First-principles data

HSE06 predicts that Eu3B2O6 (C2/c, No. 15) has a computed energy gap of 2.4 eV.
r2SCAN gives niobium dioxide (P2_1/c, No. 14) an elastic constant C46 of -25.7 GPa.
r2SCAN gives ruthenium (P6_3/mmc, No. 194) an interband part of Im ε(ω) at a photon energy of 0.5 eV of 157, an interband part of Im ε(ω) at a photon energy of 0.75 eV of 70, an interband part of Im ε(ω) at a photon energy of 1 eV of 53, an interband part of Im ε(ω) at a photon energy of 1.25 eV of 54, an interband part of Im ε(ω) at a photon energy of 1.5 eV of 60 and an interband part of Im ε(ω) at a photon energy of 2 eV of 46.
r2SCAN predicts that strontium zinc molybdenum oxide (Sr2ZnMoO6) (C2/m, No. 12) has a Bader partial charge averaged over Sr sites of 1.64 e, a Bader partial charge averaged over Zn sites of 1.40 e, a Bader partial charge averaged over Mo sites of 2.85 e and a Bader partial charge averaged over O sites of -1.26 e.
r2SCAN+U gives CaCrP2O7 (P-1) an effective density of states in the valence band at room temperature of 1.4e+21 cm⁻³, a valence-band separation Ev1 − Ev2 within the VBM spin channel of 0.01 eV and an absolute VBM↑–VBM↓ separation of 2.71 eV.
r2SCAN predicts that LaSc4In5 (P4/mmm) has a bare plasma frequency ωpl of 2.83 eV, a Fermi-surface rms average of vF of 3.67 ×10⁵ m/s, a bulk resistivity × electron mean free path of 26.9 ×10⁻¹⁶ Ω m², a lowest plasma frequency ωp of 1.83 eV, an ωp,max of 3.22 eV and a ρ × λ (best axis) of 20.4 ×10⁻¹⁶ Ω m².
r2SCAN predicts that intermetallic Ca5Au10Cd2 (Cmce, No. 64) has a formation enthalpy of -0.7 eV atom⁻¹.
r2SCAN shifted to the HSE06 gap gives cesium thallium magnesium fluoride (Cs2TlMg2F7) (I4/mmm, No. 139) a static refractive index n(0) of 1.62, an electronic contribution to the dielectric constant of 2.63, a 589 nm refractive index of 1.64, a double refraction at long wavelengths of 0.005, an optical anisotropy Δn (589 nm) of 0.006 and a νd of 51.
r2SCAN gives intermetallic Sc3Bi (I4/mmm, No. 139) a spontaneous magnetization of 0.20 T and a degree of spin polarisation at the Fermi energy of -3 %.
r2SCAN+SOC gives La2H2TeS (P-3m1, No. 164) a r²SCAN energy gap with spin-orbit interaction of 1.88 eV.
r2SCAN gives ZrAg2Zn (F-43m) a dip position in the reflection spectrum of 400 nm and a reflectance at the dip minimum of 29 %.
r2SCAN+rVV10 predicts that C15H14InNOS (P-1, No. 2) has a formation enthalpy of -0.1 eV atom⁻¹.
r2SCAN predicts that intermetallic TiFe2Pt (P4/mmm, No. 123) has a bare Drude plasma energy of 4.18 eV, a lowest principal unscreened plasma frequency of 4.09 eV, a lowest plasmon energy ħω_pl of 11.83 eV, a solar energy absorption of an opaque layer of 40 %, a luminous transmittance of a 10 nm thick film of 11 % and a hyperbolic spectral bandwidth Δ(ħω) of 0.00 eV.
r2SCAN predicts that intermetallic Ta4MoCr (P4/mmm, No. 123) has a D(EF) of 0.82 per eV per atom.
r2SCAN gives tantalum chromium zinc carbide (Ta2Cr4Zn3C3) (C2/c, No. 15) a number of electrons in occupied 5d states per Ta atom of 4.0, a centroid of the occupied Ta 5d PDOS (EF = 0) of -3.31 eV, a number of electrons in occupied 3d states per Cr atom of 5.2, a centroid of the occupied Cr 3d PDOS (EF = 0) of -2.60 eV, a number of electrons in occupied 3d states per Zn atom of 9.9 and a centroid of the occupied Zn 3d PDOS (EF = 0) of -7.35 eV.
r2SCAN+rVV10 gives lanthanum gold nitride (La3AuN) (Pnma, No. 62) a mean La Bader volume of 24.3 Å3, a mean Au Bader volume of 38.0 Å3 and a mean N Bader volume of 15.7 Å3.
r2SCAN+rVV10 gives indium telluride (In5Te6) (C2/m, No. 12) a formation enthalpy of -0.4 eV atom⁻¹.
r2SCAN predicts that AgRb2Cl2F2 (I4/mmm, No. 139) has a current spin polarization of -100 %.
r2SCAN predicts that Cs2Zr(IO3)6 (R-3) has an unsigned quadrupole coupling constant (QCC) of Zr of 1.47 MHz, a maximum zirconium nuclear quadrupole resonance (NQR) frequency of 0.440 MHz, a zz component of the I electric-field-gradient tensor in its principal axis system of -57.1 ×10²¹ V/m², a ηQ(I) of 0.39, an unsigned quadrupole coupling constant (QCC) of I of 949 MHz and a maximum iodine nuclear quadrupole resonance (NQR) frequency of 277 MHz.
r2SCAN gives intermetallic Y8RhPt5 (I-4, No. 82) a formation enthalpy of -1.1 eV atom⁻¹.
r2SCAN shifted to the HSE06 gap predicts that PtCu2Y2Ra3O10 (C2/m, No. 12) has a principal refractive index at 589 nm (axis inclined 48° to c) of 2.07, a RI at 589 nm (along b) of 2.08 and a refractive index at 589 nm in a direction 33° from the a axis of 2.22.
r2SCAN predicts that intermetallic Au5Zn4In (P4/mmm, No. 123) has a dip position in the reflection spectrum of 550 nm and a reflectance at the dip minimum of 76 %.
r2SCAN predicts that intermetallic CaAuIn (P-62m, No. 189) has an optical dielectric constant (real part, 633 nm) of -11 and an Im(ε) at 633 nm of 19.
r2SCAN gives intermetallic BaCd (Pm-3m, No. 221) a reflectance at 450 nm of 61 %, a reflectance at 550 nm of 59 %, a reflectance at 633 nm of 50 % and a reflectance at 650 nm of 48 %.
r2SCAN+rVV10 gives Zn3Ga2Te6 (C2) an elastic constant C11 of 67.9 GPa, an elastic constant C12 of 29.9 GPa, an elastic constant C13 of 21.2 GPa, an elastic constant C22 of 60.4 GPa, an elastic constant C23 of 32.9 GPa and an elastic constant C33 of 76.4 GPa.
r2SCAN predicts that Ba5Pd6Ge6 (Im-3m) has a bare plasma frequency ωpl of 3.31 eV, a Fermi-surface rms average of vF of 4.95 ×10⁵ m/s and a bulk resistivity × electron mean free path of 24.6 ×10⁻¹⁶ Ω m².
r2SCAN+rVV10 predicts that sodium strontium uranium telluride (Na3Sr2UTe6) (C2/m, No. 12) has a formation enthalpy of -1.4 eV atom⁻¹.
r2SCAN gives intermetallic Zr3TiIn2 (Cmmm, No. 65) a smallest titanium–titanium separation d_min of 2.96 angstrom, a dNN(Zr–Ti) of 2.99 angstrom, a smallest indium–indium separation d_min of 3.06 angstrom and a dNN(Zr–In) of 3.08 angstrom.
r2SCAN+rVV10 predicts that Ba4As2S (I-42d) has a hole eff. mass (ab plane) of 0.97 mₑ and a m*h,∥c of 0.99 mₑ.
r2SCAN predicts that silver palladium selenide (Ag5PdSe5) (C2/m, No. 12) has a hyperbolic spectral bandwidth Δ(ħω) of 0.00 eV and a mean imaginary part of the interband dielectric function from 800 to 2500 nm of 21.
r2SCAN+rVV10 gives C17H15N7O (P-1) a mean C Bader volume of 9.6 Å3, a mean H Bader volume of 5.6 Å3, a mean O Bader volume of 17.6 Å3 and a mean N Bader volume of 15.1 Å3.
r2SCAN predicts that NbPd8 (I4/mmm) has a bulk modulus B of 196 GPa.